First-principles data

Task: estimate the r2SCAN+rVV10 result for the etch step *RuF3 + *F → RuF4(g) (the Ru is an adatom, and takes F from the terrace) on Ru(0001) with 8.9 F per nm² on its terrace (1.01 nm² cell) (remark: the open-shell product is less sure).
Answer: ZPVE correction to the reaction energy to the isolated products -0.02 eV

Q: What does r2SCAN+rVV10 give for the reaction Si-O + H2O → Si-OH + H-O of one molecule with one Si-O bond in amorphous CaMgSi2O6 (at one 1.61 Å bond picked for a low transition state, with the attacked Si bonded to 4 O, and the leaving O to 1 Si and 3 Ca at angles of 94°, 105° and 136° to the bond) (remark: a learned potential made the glass; other bonds change too; the attacked bond doesn't fully break)?
A: The ZPE correction to the reaction energy (from the gas-phase molecule and pristine glass) is 0.14 eV.